{"formula": "PbTi₀.₅Zr₀.₅O₃/KNbO₃ heterojunction, (001) orientation, at the in-plane lattice constant of GdScO₃", "xc": "a dielectric-dependent hybrid + spin-orbit coupling", "remark": "this method failed a lab check: barrier for electrons", "CBO (second layer − the first layer) [eV]": -1.091}
{"formula": "Hg0.5Mg0.5Te/CdTe on CdTe(001)", "xc": "HSE06 + spin-orbit coupling", "CBO (second layer − the first layer) [eV]": 0.152, "VBO (first layer − the second layer) [eV]": -0.050, "theoretical band gap Eg of the first layer [eV]": 1.164, "theoretical band gap Eg of the second layer [eV]": 1.266}
{"formula": "Ge₀.₇₅Si₀.₂₅/Ge heterojunction, (110) orientation, at the in-plane lattice constant of Si₀.₆₂₅Ge₀.₃₇₅", "xc": "HSE06 + spin-orbit coupling", "CBO (second layer − the first layer) [eV]": 0.023, "VBO (first layer − the second layer) [eV]": -0.266, "theoretical band gap Eg of the first layer [eV]": 0.736, "theoretical band gap Eg of the second layer [eV]": 0.493}
{"formula": "InAs/In₀.₅₆₂₅Al₀.₄₃₇₅As₀.₇₅Sb₀.₂₅ heterojunction, (001) orientation, at the in-plane lattice constant of GaSb", "xc": "HSE06 + spin-orbit coupling", "CBO (second layer − the first layer) [eV]": 0.604, "VBO (first layer − the second layer) [eV]": -0.051, "theoretical band gap Eg of the first layer [eV]": 0.263, "theoretical band gap Eg of the second layer [eV]": 0.816}
{"formula": "In0.625Al0.0625Ga0.3125P/AlAs on GaAs(001)", "xc": "HSE06 + spin-orbit coupling", "CBO (second layer − the first layer) [eV]": 0.045, "VBO (first layer − the second layer) [eV]": 0.089, "theoretical band gap Eg of the first layer [eV]": 1.837, "theoretical band gap Eg of the second layer [eV]": 1.971}
{"formula": "Si0.875Sn0.125/Si0.25Ge0.75 on Si0.25Ge0.75(001)", "xc": "HSE06 + spin-orbit coupling", "CBO (second layer − the first layer) [eV]": 0.406, "VBO (first layer − the second layer) [eV]": -0.250, "theoretical band gap Eg of the first layer [eV]": 0.768, "theoretical band gap Eg of the second layer [eV]": 0.925}
{"formula": "Al₀.₇₅In₀.₂₅P/Ga₀.₃₁₂₅Al₀.₆₈₇₅P heterojunction, (001) orientation, at the in-plane lattice constant of GaAs", "xc": "HSE06 + spin-orbit coupling", "CBO (second layer − the first layer) [eV]": -0.073, "VBO (first layer − the second layer) [eV]": -0.138, "theoretical band gap Eg of the first layer [eV]": 2.049, "theoretical band gap Eg of the second layer [eV]": 1.838}
{"formula": "InAs0.3125P0.6875/In0.75Ga0.25As0.625P0.375 on InP(001)", "xc": "HSE06 + spin-orbit coupling", "CBO (second layer − the first layer) [eV]": -0.100, "VBO (first layer − the second layer) [eV]": -0.100, "theoretical band gap Eg of the first layer [eV]": 1.020, "theoretical band gap Eg of the second layer [eV]": 0.820}
{"formula": "Ga₀.₀₆₂₅In₀.₉₃₇₅P/AlP₀.₀₆₂₅As₀.₉₃₇₅ heterojunction, (001) orientation, at the in-plane lattice constant of GaAs₀.₆₈₇₅Sb₀.₃₁₂₅", "xc": "HSE06 + spin-orbit coupling", "CBO (second layer − the first layer) [eV]": 0.281, "VBO (first layer − the second layer) [eV]": 0.050, "theoretical band gap Eg of the first layer [eV]": 1.429, "theoretical band gap Eg of the second layer [eV]": 1.759}
{"formula": "SrSn0.25Zr0.75O3/PbHfO3 heterojunction, (001) orientation, at the in-plane lattice constant of SrSn0.25Zr0.75O3", "xc": "a dielectric-dependent hybrid + spin-orbit coupling", "remark": "this method failed a lab check: barrier for electrons", "CBO (second layer − the first layer) [eV]": -1.302}
{"formula": "GaN/In₀.₀₆₂₅Al₀.₆₈₇₅Ga₀.₂₅N heterojunction, (0001) orientation, at the in-plane lattice constant of GaN", "xc": "HSE06 + spin-orbit coupling", "CBO (second layer − the first layer) [eV]": 0.610, "theoretical band gap Eg of the first layer [eV]": 3.223, "theoretical band gap Eg of the second layer [eV]": 4.213}
{"formula": "MgSe₀.₅S₀.₅/GaAs heterojunction, (110) orientation, at the in-plane lattice constant of GaAs", "xc": "HSE06 + spin-orbit coupling", "remark": "this method failed a lab check: barrier for electrons", "CBO (second layer − the first layer) [eV]": -0.477}
{"formula": "GaAs/GaSb₀.₃₇₅As₀.₆₂₅ heterojunction, (001) orientation, at the in-plane lattice constant of GaAs", "xc": "HSE06 + spin-orbit coupling", "CBO (second layer − the first layer) [eV]": 0.103, "VBO (first layer − the second layer) [eV]": -0.549, "theoretical band gap Eg of the first layer [eV]": 1.304, "theoretical band gap Eg of the second layer [eV]": 0.859}
{"formula": "ZnSe0.75Te0.25/Si0.09375Ge0.90625 on Ge(110)", "xc": "HSE06 + spin-orbit coupling", "remark": "this method failed a lab check: barrier for electrons", "CBO (second layer − the first layer) [eV]": -0.136}
{"formula": "KSb₀.₇₅Ta₀.₂₅O₃/Sr₀.₅Pb₀.₅Zr₀.₅Hf₀.₅O₃ heterojunction, (001) orientation, at the in-plane lattice constant of BaSn₀.₂₅Ti₀.₇₅O₃", "xc": "a dielectric-dependent hybrid + spin-orbit coupling", "remark": "this method failed a lab check: barrier for electrons", "CBO (second layer − the first layer) [eV]": 2.957}
{"formula": "InAs/AlSb₀.₆₈₇₅P₀.₃₁₂₅ heterojunction, (001) orientation, at the in-plane lattice constant of InAs", "xc": "HSE06 + spin-orbit coupling", "CBO (second layer − the first layer) [eV]": 1.004, "VBO (first layer − the second layer) [eV]": -0.114, "theoretical band gap Eg of the first layer [eV]": 0.300, "theoretical band gap Eg of the second layer [eV]": 1.190}
{"formula": "InAs0.75P0.25/InAs on InAs(110)", "xc": "HSE06 + spin-orbit coupling", "CBO (second layer − the first layer) [eV]": -0.064, "VBO (first layer − the second layer) [eV]": -0.078, "theoretical band gap Eg of the first layer [eV]": 0.442, "theoretical band gap Eg of the second layer [eV]": 0.300}
{"formula": "BaTiO3/PbTiO3 on PbTiO3(001)", "xc": "a dielectric-dependent hybrid + spin-orbit coupling", "remark": "this method failed a lab check: barrier for electrons", "CBO (second layer − the first layer) [eV]": 0.110}
{"formula": "In₀.₅₆₂₅Al₀.₂₅Ga₀.₁₈₇₅As/In₀.₅Al₀.₀₆₂₅Ga₀.₄₃₇₅As heterojunction, (001) orientation, at the in-plane lattice constant of InP", "xc": "HSE06 + spin-orbit coupling", "CBO (second layer − the first layer) [eV]": -0.151, "VBO (first layer − the second layer) [eV]": -0.089, "theoretical band gap Eg of the first layer [eV]": 0.981, "theoretical band gap Eg of the second layer [eV]": 0.742}
{"formula": "Hg₀.₁₈₇₅Zn₀.₈₁₂₅S₀.₄₃₇₅Se₀.₅₆₂₅/Zn₀.₁₈₇₅Mg₀.₈₁₂₅S₀.₈₇₅Se₀.₁₂₅ heterojunction, (110) orientation, at the in-plane lattice constant of GaAs", "xc": "HSE06 + spin-orbit coupling", "CBO (second layer − the first layer) [eV]": 0.874, "VBO (first layer − the second layer) [eV]": 1.114, "theoretical band gap Eg of the first layer [eV]": 1.951, "theoretical band gap Eg of the second layer [eV]": 3.939}
{"formula": "AlP₀.₁₂₅As₀.₈₇₅/Ga₀.₁₈₇₅Al₀.₈₁₂₅As heterojunction, (110) orientation, at the in-plane lattice constant of GaAs", "xc": "HSE06 + spin-orbit coupling", "CBO (second layer − the first layer) [eV]": 0.141, "VBO (first layer − the second layer) [eV]": -0.167, "theoretical band gap Eg of the first layer [eV]": 1.987, "theoretical band gap Eg of the second layer [eV]": 1.961}
{"formula": "Al₀.₃₇₅Ga₀.₆₂₅P₀.₅Sb₀.₅/Zn₀.₃₇₅Mg₀.₆₂₅S₀.₄₃₇₅Se₀.₅₆₂₅ heterojunction, (110) orientation, at the in-plane lattice constant of GaAs", "xc": "HSE06 + spin-orbit coupling", "remark": "this method failed a lab check: barrier for electrons", "CBO (second layer − the first layer) [eV]": 0.203}
{"formula": "GaAs/GaSb₀.₂₅As₀.₇₅ heterojunction, (001) orientation, at the in-plane lattice constant of GaAs", "xc": "HSE06 + spin-orbit coupling", "CBO (second layer − the first layer) [eV]": 0.021, "VBO (first layer − the second layer) [eV]": -0.384, "theoretical band gap Eg of the first layer [eV]": 1.304, "theoretical band gap Eg of the second layer [eV]": 0.941}
{"formula": "Ge/Si₀.₆₈₇₅Ge₀.₂₈₁₂₅Sn₀.₀₃₁₂₅ heterojunction, (110) orientation, at the in-plane lattice constant of Si₀.₂₅Ge₀.₇₅", "xc": "HSE06 + spin-orbit coupling", "CBO (second layer − the first layer) [eV]": -0.224, "VBO (first layer − the second layer) [eV]": 0.515, "theoretical band gap Eg of the first layer [eV]": 0.646, "theoretical band gap Eg of the second layer [eV]": 0.937}
{"formula": "AlSb/In₀.₆₂₅Al₀.₃₇₅As₀.₇₅Sb₀.₂₅ heterojunction, (001) orientation, at the in-plane lattice constant of AlSb", "xc": "HSE06 + spin-orbit coupling", "CBO (second layer − the first layer) [eV]": -0.964, "VBO (first layer − the second layer) [eV]": 0.004, "theoretical band gap Eg of the first layer [eV]": 1.543, "theoretical band gap Eg of the second layer [eV]": 0.584}
{"formula": "PbHfO3/Sr0.5Ba0.5ZrO3 heterojunction, (001) orientation, at the in-plane lattice constant of Sr0.5Ba0.5ZrO3", "xc": "a dielectric-dependent hybrid + spin-orbit coupling", "remark": "this method failed a lab check: barrier for electrons", "CBO (second layer − the first layer) [eV]": 1.293}
{"formula": "In₀.₆₈₇₅Ga₀.₃₁₂₅As₀.₄₃₇₅Sb₀.₅₆₂₅/In₀.₂₅Al₀.₇₅As₀.₆₂₅Sb₀.₃₇₅ heterojunction, (001) orientation, at the in-plane lattice constant of InAs", "xc": "HSE06 + spin-orbit coupling", "CBO (second layer − the first layer) [eV]": 0.738, "VBO (first layer − the second layer) [eV]": 0.398, "theoretical band gap Eg of the first layer [eV]": 0.131, "theoretical band gap Eg of the second layer [eV]": 1.268}
{"formula": "Ge0.5Si0.5/Ge0.34375Si0.65625 heterojunction, (001) orientation, at the in-plane lattice constant of Ge0.5Si0.5", "xc": "HSE06 + spin-orbit coupling", "CBO (second layer − the first layer) [eV]": -0.145, "VBO (first layer − the second layer) [eV]": 0.092, "theoretical band gap Eg of the first layer [eV]": 0.968, "theoretical band gap Eg of the second layer [eV]": 0.916}
{"formula": "Ge₀.₃₇₅Si₀.₆₂₅/Ge heterojunction, (001) orientation, at the in-plane lattice constant of Ge", "xc": "HSE06 + spin-orbit coupling", "CBO (second layer − the first layer) [eV]": 0.459, "VBO (first layer − the second layer) [eV]": -0.346, "theoretical band gap Eg of the first layer [eV]": 0.602, "theoretical band gap Eg of the second layer [eV]": 0.716}
{"formula": "InAs/In₀.₄₃₇₅Ga₀.₅₆₂₅As₀.₂₅Sb₀.₇₅ heterojunction, (001) orientation, at the in-plane lattice constant of GaSb", "xc": "HSE06 + spin-orbit coupling", "CBO (second layer − the first layer) [eV]": 0.555, "VBO (first layer − the second layer) [eV]": -0.563, "theoretical band gap Eg of the first layer [eV]": 0.263, "theoretical band gap Eg of the second layer [eV]": 0.254}
{"formula": "AlSb₀.₂₅As₀.₇₅/GaSb₀.₁₂₅As₀.₈₇₅ heterojunction, (001) orientation, at the in-plane lattice constant of GaAs", "xc": "HSE06 + spin-orbit coupling", "CBO (second layer − the first layer) [eV]": -0.045, "VBO (first layer − the second layer) [eV]": -0.304, "theoretical band gap Eg of the first layer [eV]": 1.406, "theoretical band gap Eg of the second layer [eV]": 1.057}
{"formula": "Ca0.5Ba0.5SnO3/Ba0.5Ca0.5Zr0.25Hf0.75O3 heterojunction, (001) orientation, at the in-plane lattice constant of Ca0.5Ba0.5SnO3", "xc": "a dielectric-dependent hybrid + spin-orbit coupling", "remark": "this method failed a lab check: barrier for electrons", "CBO (second layer − the first layer) [eV]": 2.046}